Simulation summary

Crystal; Space group; System; Method; Remark; ¹¹⁵In isotropic hyperfine constant [MHz]; b(¹¹⁵In) (A∥ = a + 2b) [MHz]
bixbyite indium sesquioxide; Ia-3; Ag at the In position, charge -1, spin 1/2, on the In site with 6 O at a mean 2.19 Å, about C2 symmetry, nucleus: In with 6 O at 2.14 to 2.24 Å, 3.77 Å from the atom with the most spin, mean of 2 alike; r2SCAN on HSE06 geometries; the isotropic part lacks core polarization; -15.5; 1.62